Computed values

bare Cu(111), inhibitor layer of benzoic acid (bound by PhCOOH → C7H5O2* + ½ H2), 1.48 nm² cell by rev-vdW-DF2//r2SCAN+rVV10 (remark: r2SCAN+rVV10 missed its lab check on layers' densities and losses) -> reaction energy per added molecule (from 4 to 4.7 per nm²) -0.88 eV, reaction energy per added molecule (from 4.7 to 5.4 per nm²) -0.04 eV, reaction energy per added molecule (from 5.4 to 6.1 per nm²) 2.63 eV